{"compound": "PtZrTiS6", "system": "sheet, +3% biaxial strain in its plane", "method": "DFT-PBE", "electron affinity [eV]": 5.33}
{"compound": "SnGeBi4Te8", "system": "sheet", "method": "DFT-PBEsol", "remark": "doubtful", "electron affinity [eV]": 4.89}
{"compound": "ZnBi2Te4", "system": "sheet, +2.4% biaxial strain in its plane", "method": "revPBE", "electron affinity [eV]": 4.58}
{"compound": "ordered Cd0.5Zn0.5Cl2", "system": "sheet", "method": "HSE06@PBE", "electron affinity [eV]": 3.56}
{"compound": "Ge4NH4Br", "system": "sheet", "method": "HSE06@PBE", "remark": "doubtful", "electron affinity [eV]": 3.01}
{"compound": "In5GaSe6", "system": "sheet, -0.75% biaxial strain in its plane", "method": "PBE0@PBE", "remark": "doubtful", "electron affinity [eV]": 3.75}
{"compound": "ScSb3Se2Te4", "system": "sheet", "method": "DFT-PBE", "remark": "doubtful", "electron affinity [eV]": 4.03}
{"compound": "gallium telluride", "system": "sheet, +2.4% biaxial strain in its plane", "method": "DFT-HSE06", "electron affinity [eV]": 3.91}
{"compound": "CdNiCl4", "system": "sheet", "method": "PBE+U", "electron affinity [eV]": 4.86}
{"compound": "SnPbBi4Te8", "system": "sheet", "method": "DFT-r2SCAN", "remark": "doubtful", "electron affinity [eV]": 5.21}
{"compound": "BiInSe3", "system": "sheet, +3% biaxial strain in its plane", "method": "DFT-PBEsol", "remark": "doubtful", "electron affinity [eV]": 4.99}
{"compound": "InSe", "system": "sheet, +2% uniaxial strain along a shortest lattice vector", "method": "DFT-HSE06", "electron affinity [eV]": 3.48}
{"compound": "YNbN2Br2", "system": "sheet", "method": "DFT-HSE06", "remark": "doubtful", "electron affinity [eV]": 5.63}
{"compound": "TiSn2S6", "system": "sheet", "method": "DFT (LDA)", "electron affinity [eV]": 6.11}
{"compound": "InSbSeTe2", "system": "sheet", "method": "WC", "remark": "doubtful", "electron affinity [eV]": 4.87}
{"compound": "CdNi2Cl6", "system": "sheet", "method": "PBEsol+U", "electron affinity [eV]": 4.37}